With r²SCAN+rVV10, we obtain for Zn4Be3H4Te5 [P1] an elastic modulus (E) of 65 GPa. Calculations on Mg11Ga18S36 [P1] with DFT (r2SCAN) yield an elastic modulus (E) of 49 GPa.